formula; symmetry; theory; cell volume per atom [Å^3/atom]
rhombohedral Au3Ba2O8Sb3; R32, no. 155; GGA-PBE; 17